Simulation summary

C$_{12}$H$_{12}$MnN$_{10}$O$_{2}$ in #14
functional: r2SCAN+rVV10
V$_{zz}$ at the Mn nucleus: -2.76 ×10²¹ V/m²
Mn-site field-gradient asymmetry parameter: 0.50
absolute value of the nuclear quadrupole coupling constant of manganese: 22.0 MHz
highest Mn NQR frequency: 6.31 MHz
V$_{zz}$ at the O nucleus: -11.7 ×10²¹ V/m²
O-site field-gradient asymmetry parameter: 0.79

Al$_{8}$ZrSc$_{3}$ in #156
functional: r²SCAN
V$_{zz}$ at the Zr nucleus: -0.86 ×10²¹ V/m²
Zr-site field-gradient asymmetry parameter: 0.00
absolute value of the nuclear quadrupole coupling constant of zirconium: 3.67 MHz
highest Zr NQR frequency: 1.10 MHz

CrIr3 in Pm-3m
functional: r²SCAN
V$_{zz}$ at the Cr nucleus: 0.00 ×10²¹ V/m²

Na2Li2MoO4 in P-1
functional: r2SCAN+U
V$_{zz}$ at the Na nucleus: 1.91 ×10²¹ V/m²
Na-site field-gradient asymmetry parameter: 0.27
absolute value of the nuclear quadrupole coupling constant of sodium: 4.80 MHz
highest Na NQR frequency: 2.43 MHz
V$_{zz}$ at the Li nucleus: 0.121 ×10²¹ V/m²
Li-site field-gradient asymmetry parameter: 0.77

Pd12CuB4 in Im-3
functional: r²SCAN
V$_{zz}$ at the Pd nucleus: 3.61 ×10²¹ V/m²
Pd-site field-gradient asymmetry parameter: 0.73
absolute value of the nuclear quadrupole coupling constant of palladium: 57.7 MHz
highest Pd NQR frequency: 15.9 MHz
V$_{zz}$ at the Cu nucleus: 0.00 ×10²¹ V/m²
V$_{zz}$ at the B nucleus: 0.11 ×10²¹ V/m²

Sc$_{5}$As$_{2}$Se in #62
functional: r²SCAN
V$_{zz}$ at the As nucleus: -3.38 ×10²¹ V/m²
As-site field-gradient asymmetry parameter: 0.91
absolute value of the nuclear quadrupole coupling constant of arsenic: 25.5 MHz
highest As NQR frequency: 14.4 MHz
V$_{zz}$ at the Se nucleus: 5.70 ×10²¹ V/m²
Se-site field-gradient asymmetry parameter: 0.01

AuSi in #12
functional: r²SCAN
V$_{zz}$ at the Si nucleus: 3.10 ×10²¹ V/m²
Si-site field-gradient asymmetry parameter: 0.56

YPd8P2 in C2/m
functional: r²SCAN
V$_{zz}$ at the Y nucleus: 2.62 ×10²¹ V/m²
Y-site field-gradient asymmetry parameter: 0.75
V$_{zz}$ at the P nucleus: -2.89 ×10²¹ V/m²
P-site field-gradient asymmetry parameter: 0.67

Rh$_{2}$CaSb$_{2}$ in #12
functional: r²SCAN
V$_{zz}$ at the Sb nucleus: 23.7 ×10²¹ V/m²
Sb-site field-gradient asymmetry parameter: 0.15
absolute value of the nuclear quadrupole coupling constant of antimony: 311 MHz
highest Sb NQR frequency: 92.9 MHz

Tl$_{3}$EuSr$_{2}$ in #123
functional: r²SCAN
V$_{zz}$ at the Sr nucleus: -0.51 ×10²¹ V/m²
Sr-site field-gradient asymmetry parameter: 0.19
absolute value of the nuclear quadrupole coupling constant of strontium: 3.75 MHz
highest Sr NQR frequency: 0.623 MHz
V$_{zz}$ at the Eu nucleus: 1.50 ×10²¹ V/m²
Eu-site field-gradient asymmetry parameter: 0.02

ZrPu$_{3}$K$_{4}$S$_{8}$ in #166
functional: r2SCAN+rVV10
V$_{zz}$ at the Zr nucleus: -0.45 ×10²¹ V/m²
Zr-site field-gradient asymmetry parameter: 0.00
absolute value of the nuclear quadrupole coupling constant of zirconium: 1.91 MHz
highest Zr NQR frequency: 0.573 MHz

Sn$_{4}$AuIr$_{3}$Ba$_{2}$ in #115
functional: r²SCAN
V$_{zz}$ at the Ba nucleus: 2.97 ×10²¹ V/m²
Ba-site field-gradient asymmetry parameter: 0.37
absolute value of the nuclear quadrupole coupling constant of barium: 17.0 MHz
highest Ba NQR frequency: 8.67 MHz

PaLa$_{3}$Na$_{3}$S$_{8}$ in #166
functional: r2SCAN+rVV10
V$_{zz}$ at the Na nucleus: -0.131 ×10²¹ V/m²
Na-site field-gradient asymmetry parameter: 0.00
absolute value of the nuclear quadrupole coupling constant of sodium: 0.329 MHz
highest Na NQR frequency: 0.165 MHz
V$_{zz}$ at the La nucleus: 7.40 ×10²¹ V/m²
La-site field-gradient asymmetry parameter: 0.22

AlCr$_{8}$Ta$_{2}$Hf in #156
functional: r²SCAN
V$_{zz}$ at the Hf nucleus: 8.75 ×10²¹ V/m²
Hf-site field-gradient asymmetry parameter: 0.00
absolute value of the nuclear quadrupole coupling constant of hafnium: 713 MHz
highest Hf NQR frequency: 153 MHz
V$_{zz}$ at the Al nucleus: -0.11 ×10²¹ V/m²
Al-site field-gradient asymmetry parameter: 0.00

Cu$_{3}$Er$_{2}$RbSe$_{5}$ in #63
functional: r²SCAN
V$_{zz}$ at the Rb nucleus: 3.38 ×10²¹ V/m²
Rb-site field-gradient asymmetry parameter: 0.61
absolute value of the nuclear quadrupole coupling constant of rubidium: 10.9 MHz
highest Rb NQR frequency: 5.79 MHz

Ir$_{2}$Ta$_{2}$Sr in #139
functional: r²SCAN
V$_{zz}$ at the Sr nucleus: 3.10 ×10²¹ V/m²
Sr-site field-gradient asymmetry parameter: 0.00
absolute value of the nuclear quadrupole coupling constant of strontium: 22.9 MHz
highest Sr NQR frequency: 3.81 MHz
V$_{zz}$ at the Ta nucleus: 25.6 ×10²¹ V/m²
Ta-site field-gradient asymmetry parameter: 0.00

GaZn$_{2}$La$_{4}$ in #166
functional: r²SCAN
V$_{zz}$ at the Zn nucleus: -0.04 ×10²¹ V/m²
Zn-site field-gradient asymmetry parameter: 0.00
absolute value of the nuclear quadrupole coupling constant of zinc: 0.126 MHz
highest Zn NQR frequency: 0.038 MHz
V$_{zz}$ at the Ga nucleus: -1.94 ×10²¹ V/m²
Ga-site field-gradient asymmetry parameter: 0.00

Ti3P-type Nb$_{3}$Si in #86
functional: r²SCAN
V$_{zz}$ at the Si nucleus: 1.85 ×10²¹ V/m²
Si-site field-gradient asymmetry parameter: 0.13

NiY$_{2}$GeO$_{6}$ in #14
functional: r2SCAN+U
V$_{zz}$ at the Y nucleus: -7.58 ×10²¹ V/m²
Y-site field-gradient asymmetry parameter: 0.28
V$_{zz}$ at the Ni nucleus: 1.34 ×10²¹ V/m²
Ni-site field-gradient asymmetry parameter: 0.92
absolute value of the nuclear quadrupole coupling constant of nickel: 5.25 MHz
highest Ni NQR frequency: 2.98 MHz

Ag$_{2}$SrNa$_{2}$Sb$_{2}$ in #166
functional: r2SCAN+rVV10
V$_{zz}$ at the Na nucleus: -0.23 ×10²¹ V/m²
Na-site field-gradient asymmetry parameter: 0.00
absolute value of the nuclear quadrupole coupling constant of sodium: 0.586 MHz
highest Na NQR frequency: 0.293 MHz
V$_{zz}$ at the Sr nucleus: 0.51 ×10²¹ V/m²
Sr-site field-gradient asymmetry parameter: 0.00

GaIrNi$_{14}$ in #38
functional: r²SCAN
V$_{zz}$ at the Ga nucleus: -5.31 ×10²¹ V/m²
Ga-site field-gradient asymmetry parameter: 0.13
absolute value of the nuclear quadrupole coupling constant of gallium: 21.9 MHz
highest Ga NQR frequency: 11.0 MHz

SnZrSb in #70
functional: r²SCAN
V$_{zz}$ at the Sb nucleus: -22.0 ×10²¹ V/m²
Sb-site field-gradient asymmetry parameter: 0.80
absolute value of the nuclear quadrupole coupling constant of antimony: 289 MHz
highest Sb NQR frequency: 78.9 MHz

TcPbLi$_{2}$Cl$_{8}$ in #2
functional: r2SCAN+rVV10
V$_{zz}$ at the Tc nucleus: 6.88 ×10²¹ V/m²
Tc-site field-gradient asymmetry parameter: 0.53
absolute value of the nuclear quadrupole coupling constant of technetium: 21.5 MHz
highest Tc NQR frequency: 3.50 MHz

KMoO(P2O7) in P21/c
functional: r2SCAN+U
V$_{zz}$ at the K nucleus: 2.07 ×10²¹ V/m²
K-site field-gradient asymmetry parameter: 0.43
absolute value of the nuclear quadrupole coupling constant of potassium: 3.02 MHz
highest K NQR frequency: 1.56 MHz
V$_{zz}$ at the Mo nucleus: 3.23 ×10²¹ V/m²
Mo-site field-gradient asymmetry parameter: 0.72